Simulation summary

CHCCHCCHO adsorbed on Rh(100); r²SCAN+rVV10//rev-vdW-DF2 (remark: the same calculation in rev-vdW-DF2 missed its lab check); formation energy relative to CH4(g), H2O(g) and H2(g): 5.07 eV
atomic H adsorbed on Ir(211) precovered with 1.6 hfac per nm², 1.82 nm² cell, hfac: hexafluoroacetylacetonate; optB88-vdW//rev-vdW-DF2 (remark: the same calculation in rev-vdW-DF2 missed its lab check on clean surfaces); E_form (ref. H2(g)): -0.68 eV
Ga vacancy near the Al2O3/As-terminated In0.5Ga0.5As(001) interface, 5.4 Å into the In0.5Ga0.5As from interface 1, the upper As-terminated (001) face of In0.5Ga0.5As against Al2O3, at a site bonded to 4 As, Fermi level at the VBM of In0.5Ga0.5As, against α-Ga; HISS (remark: one site in one model; the defect moves or rebonds away from this site; a hybrid's energy for a metal is a doubtful reference; not checked against measurements); formation energy (q = +3): 2.44 eV; formation energy (q = +2): 2.74 eV; formation energy (q = +1): 2.55 eV
cyclo[CH2CHCHCHCHCH] adsorbed on Ru/Si-terminated CsCl-type RuSi(110) precovered with 14.4 Si per nm², in-plane cell area 0.97 nm²; r²SCAN+rVV10//rev-vdW-DF2 (remark: the same calculation in rev-vdW-DF2 missed its lab check on clean surfaces); formation energy relative to CH4(g) and H2(g): 6.40 eV; change in adsorption energy relative to the clean surface (positive = weaker binding): 0.22 eV
chlorine incorporated in place of oxygen in an amorphous oxide of In, Ga and Zn in the atomic ratio 3:1:1, n-type limit (EF at the CBM), ½Cl2 and ½O2 reservoirs, O site with pre-defect bonds to In of 2.10, 2.18, 2.23 and 2.40 Å; HSE06 (remark: a learned potential made the glass; not checked against measurements; one site in one model; includes a lasting rearrangement of the glass); defect formation energy, q = +1: 0.99 eV
interstitial H near the interface of amorphous SiO2 on β-Ga2O3(010), 0.0 Å into the β-Ga2O3 from interface 2, bonded to 1 O at charge +1, bonded to 1 Ga at charge -1, Fermi level at the VBM of β-Ga2O3, against H2 molecules; HISS (remark: one site in one model; not checked against measurements); formation energy (q = +1): -5.77 eV; formation energy (q = -1): 4.32 eV
Ta(cyclo[CCHCHCHCH]) adsorbed on Si-terminated TaSi2(10-12) precovered with 11.8 Si per nm², in-plane cell area 1.53 nm²; rev-vdW-DF2 (remark: this method missed its lab check on clean surfaces); ΔEf (vs. Ta(s), CH4(g), H2(g)): 3.98 eV; change in adsorption energy relative to the clean surface (positive = weaker binding): -0.19 eV
interstitial hydrogen near the interfaces of a Hf0.5Zr0.5O2/SiO2 bilayer dielectric on Si(001), 2.3 Å into the amorphous Hf0.5Zr0.5O2 from interface 2, the first interface of SiO2 with Hf0.5Zr0.5O2, bonded to 1 O at charge +1, bonded to 2 Hf at charge -1, Fermi level at the VBM of Si, against H2 molecules; HISS (remark: one site in one model; includes a wider rearrangement of the stack; the H stays a proton, with its electrons on the stack's own atoms; not checked against measurements); formation energy (q = 0): 0.62 eV
chlorine interstitial (Cl_i) in amorphous Ga-Zn oxide with Ga:Zn = 2:1, at a site where it relaxes in charge state -1 to a chloride ion with Cl–Zn bond lengths of 2.28, 2.71 and 2.82 Å, Fermi level at the CBM, relative to ½Cl2; HSE06 (remark: a learned potential made the glass; not checked against measurements; one site in one model); defect formation energy, q = -1: -1.34 eV
Ru(CO) on RuAl(100) with Al termination and an O precoverage of 16.7 per nm², in-plane cell area 1.07 nm²; r²SCAN+rVV10//rev-vdW-DF2 (remark: the same calculation in rev-vdW-DF2 missed its lab check on clean surfaces; the surface itself rearranges; the layer rearranges into a lower form than its reference; the layer has a lower arrangement that the search missed); E_f (vs. Ru(s), CH4(g), H2O(g), H2(g)): 3.10 eV
interstitial O in amorphous In-Ga-Zn-O with an In:Ga:Zn atomic ratio of 3:1:2, site hosting a peroxo group at defect charge 0, one O neighboring Zn at 1.93 Å and In at 2.44 Å, its partner three In at 2.27, 2.31 and 2.32 Å, Fermi level at the bottom of the conduction band, with respect to 1/2 O2; HISS (remark: a learned potential made the glass; not checked against measurements, and a related check on crystals missed; a single hole may be bound too weakly; one site in one model; includes a lasting rearrangement of the glass; a lower form of another sort isn't counted); defect formation energy, q = -1: 0.08 eV
interstitial C near the interface of Al2O3 on 4H-SiC(0001), 3.1 Å into the amorphous Al2O3 from interface 1, the Si face, (0001), of 4H-SiC against Al2O3, bonded to 1 Al + 2 O at charge +2, bonded to 4 Al at charge -4, Fermi level at the VBM of 4H-SiC, against graphite; r²SCAN (remark: one site in one model; includes a wider rearrangement of the stack; the defect moves or rebonds away from this site; its depth differs with its charge; not checked against measurements); formation energy (q = -3): 7.80 eV